Calculated properties

PBEsol run on HfZr₃Ag₂ (space group P4mm) finished: bulk modulus = 116 GPa
HSE06 run on 4H-Ag (space group P6₃/mmc), uniaxial strain ∥ [112̄0]: -2.4% (remark: without LO-TO splitting) finished: top optical phonon = 151 cm⁻¹
AM05 run on Gd3YO (space group Pm-3m), at 0.5 GPa finished: theoretical band gap = 0.00 eV
PBEsol run on In₂BiSb₃Te₂ (space group P1) finished: density = 7.324 g/cm³, mean distance to the nearest neighbour = 2.946 Å, lattice constant a = 4.319 Å, lattice constant b = 6.971 Å, lattice constant c = 9.049 Å, mean distance from Sb to its 6 nearest neighbours = 3.109 Å